With r2SCAN+rVV10, we obtain for EtOH adsorbed on bare rutile SnO2(110) (molecularly adsorbed at 0.78 per nm²) a shortest bond from adsorbate O to surface Sn of 2.13 Å, a shortest hydrogen bond (O-H···O, from the adsorbate's H to the acceptor) of 1.50 Å, a largest change in O-H bond length on adsorption of 0.098 Å and a largest change in C-O bond length on adsorption of 0.025 Å.